First-principles data

Within TASK on r2SCAN geometries, AlAs (F-43m) with S on 3.12% of the As sites (6.8×10²⁰ cm⁻³) (periodic array of neutral dopants, at the undoped r2SCAN lattice, no spin-orbit coupling) (remark: not checked against measurements) is found to have an impurity potential seen by electrons 0.00 eV from EC at a crystal momentum transfer of 1.11 Å⁻¹ (rms matrix element × V_cell) of 32 eV Å³.